Calculated properties

Calculations on Ca2InOsO6 [P21/c] with r2SCAN and HSE06 yield a frequency ω of the strongest infrared-active mode of 562 cm^-1, an intensity of the strongest IR band of 1526 km/mol, a total integrated IR intensity of 9931 km/mol and a highest polar longitudinal optical phonon frequency of 737 cm^-1. With r2SCAN with spin–orbit coupling, we obtain for Cu2SiSe2S [Cmc21] (remark: The undoped crystal's own electrons and holes change the coefficient by 10 μV/K or more up to 10¹⁸ per cm³ at 900 K, and the second set's often at heavier doping and lower temperature too. Those values hang on the gap, and on giving electrons and holes the same relaxation time. r2SCAN usually makes a gap too narrow. HSE06 gives these bands a gap of 1.87 eV) a relaxation-time-normalized electrical conductivity of the undoped crystal parallel to the a axis at 600 K of 0.00014 ×10¹⁸ per Ω m s, a relaxation-time-normalized electrical conductivity of the undoped crystal parallel to the a axis at 900 K of 0.0099 ×10¹⁸ per Ω m s, an undoped electrical conductivity over relaxation time along the b axis at 600 K of 0.00011 ×10¹⁸ per Ω m s, an undoped electrical conductivity over relaxation time along the b axis at 900 K of 0.0078 ×10¹⁸ per Ω m s, a σcc/τ at zero doping and T = 600 K of 0.00015 ×10¹⁸ per Ω m s and a σcc/τ at zero doping and T = 900 K of 0.011 ×10¹⁸ per Ω m s. Calculations on Ca2W3O8 [Cm] with r2SCAN+U yield a k²_max (thickness-shear mode) of 6.1 %, a maximum e31,f of 0.79 C m⁻² and a maximum thin-film energy harvesting figure of merit of 6.0 GPa. With r2SCAN, we obtain for fergusonite LuNbO4 [C2/c] a Lu rms displacement from equilibrium along a, ⟨u_a²⟩^(1/2), at 298 K of 0.066 Å, an rms displacement u_rms of Lu along [010] at T = 298 K of 0.065 Å, an rms thermal displacement of Lu atoms parallel to c at 298 K of 0.067 Å, a Nb rms displacement from equilibrium along a, ⟨u_a²⟩^(1/2), at 298 K of 0.061 Å, an rms displacement u_rms of Nb along [010] at T = 298 K of 0.068 Å and an rms thermal displacement of Nb atoms parallel to c at 298 K of 0.058 Å.